First-principles data

[r2SCAN] hexagonal NbB2, dilute limit of Yb doping: heat of solution of ytterbium on the niobium sublattice = -2.06 eV, ΔH_sol(Yb on Nb site) at saturation = -0.37 eV, change in supercell volume on replacing one niobium atom with ytterbium = 3.5 Å3